Calculated properties

When an Ag substitutional on Si in 4H-SiC (4H polytype, charge +1, spin 1, on the hexagonal site of Si, about C1 symmetry, nucleus: C with 3 Si at 1.85 to 1.86 Å and 1 Ag at 2.15 Å, with the most spin, mean of 2 alike) is calculated with r2SCAN on HSE06 geometries (remark: in a test radical the isotropic part was over 25% off the all-electron value), the isotropic ¹³C hyperfine coupling constant is 35.4 MHz and the ¹³C anisotropic hyperfine parameter b (A∥ = a + 2b) is 20.4 MHz.